DFT results

At the r²SCAN+D4 level, the (100) surface of MgZn2Te3 (I-4m2) (8.7-Å-thick slab) shows an ionization potential (IP) of 5.6 eV.
At the DFT-PBEsol level, the (111) surface of vacancy-ordered double perovskite Rb2ZrCl6 (Fm-3m) (5.8 Å film) shows an ionization potential (IP) of 7.0 eV.